First-principles data

Formula & System & Theory & Remark & Result \\
\hline
aminated (001)-oriented monoclinic HfO₂ with surface densities of 3.8 nm⁻² for bridging NH₂ and 3.8 nm⁻² for bridging OH & Cl atom (bonded to Cl; accepting an H bond from N) of intact adsorbed Cl2, at a coverage of 0.95/nm² & r2SCAN+rVV10 & the surface is metastable, as it has a lower form; at best metastable, as a reacted form is lower; a bond of the surface opens & length of the Cl–Cl bond 2.32 Å; accepted H-bond length (H···acceptor, N donor) 2.58 Å; vertical position with respect to the top non-H surface atom prior to adsorption 2.0 Å \\
O-vacancy defect near the interface of an amorphous ZrO₂ film on amorphous SiO₂ & within a-ZrO₂, 2.0 Å beyond interface 2, first shell of 3 Zr & TASK & one site in one model; a metastable level in HSE06; the glass itself may hold the carrier; not converged with the cell's size; the same calculation in HSE06 missed its lab check & (+1/0) charge transition level above the VBM of amorphous ZrO₂ 4.10 eV \\
α-Al₂O₃ & complex of substitutional Ga on the Al site and substitutional La on the Al site, charge +2, spin 1, about C1 symmetry, nucleus: O with 4 Al at 1.87 to 2.24 Å and 1 O at 2.11 Å, 7.3 Å from the atom with the most spin & hybrid DFT (HSE06) & - & isotropic hyperfine parameter a for ¹⁷O -28.3 MHz; uniaxial hyperfine constant b of the oxygen-17 nucleus (A∥ = a + 2b) -46.0 MHz; nuclear quadrupole coupling constant of ¹⁷O -9.41 MHz; electric field gradient asymmetry parameter 0.35; spin density integrated over the atom's Voronoi cell 0.561 electrons; PAW-sphere s spin population of the atom 0.011 electrons \\
OH-terminated α-cristobalite SiO₂(101) with 4.9 OH nm⁻² as single silanols & reaction O-H* + GeCl4 + H2O → O-GeCl3* + HCl + H2O (first ligand exchange), simulation cell of area 1.63 nm² & r2SCAN+rVV10 & - & theoretical gap between the highest occupied and lowest unoccupied levels of the unreacted thin slab (surface states included) 6.71 eV; theoretical thin-slab band gap including surface states after the reaction and removal of any gaseous product 4.82 eV \\